DFT results

amorphous SiO2 surface at a coverage of 4.1 Si-CH3 groups per nm², surface C atom (bonded to 3 H, and to O of the adsorbate; 1.2 Å below the adsorbate-free surface's top heavy atom) beside reacted atomic O (turned into CH3O (with CH3 from the slab, on Si)), at a coverage of 0.69/nm²
functional: PBEsol ΔSCF on r2SCAN+rVV10 geometries
remark: its lab check passed, but had no case like this; one small patch, and a learned potential made the glass; other products may be lower
binding energy E_b of the carbon 1s level with respect to the vacuum level of the surface without adsorbates (calibrated to one measured line): 291.34 eV

clean Ru(0001), C atom (in C10H9Ru; bonded to 2 C and Ru, and to Ru of the surface) of reacted RuCp2 (split into C10H9Ru (on Ru) and H (on Ru)), at a coverage of 0.99/nm²
functional: r2SCAN ΔSCF on r2SCAN+rVV10 geometries
remark: its lab check passed, but had no case like this; other products may be lower
C 1s core-level binding energy relative to E_F (calibrated against one experimental peak): 284.20 eV